Simulation summary

Q: What does DFT-HSE06 give for Ra2CuScO4 in P4/mmm?
A: The net magnetization is 0.00 μ_B/atom.

Q: What does r²SCAN+rVV10 give for Tl2SnBr2F4 in C2/m?
A: The net magnetization is 0.00 μ_B/atom.